First-principles data

* Si vacancy with added H near the interface of HfO2/SiO2 on Si(001), 3.0 Å into the Si from interface 1, the upper (001) face of Si against SiO2: HSE06 (remark: one site in one model; a nearby site is lower; a lower state of another sort isn't counted; not checked against measurements) defect binding energy (positive if binding is favorable) relative to H_i placed 6.5 Å inside the Si, with the Fermi energy at the VBM of Si 1.91 eV, binding energy relative to interstitial H at a depth of 6.5 Å in the Si (positive if bound) with the Fermi level at Si midgap 2.40 eV